* (10-10)-oriented Ru3 Sc1 Sn2 surface in P-3m1, 3.9 Å slab: PBEsol calculated band gap Eg 0.00 eV
* Nb2 Pt1 S10 Sn2 in Cm, 2D sheet, N = 2 layers: rVV10 calculated band gap Eg 0.35 eV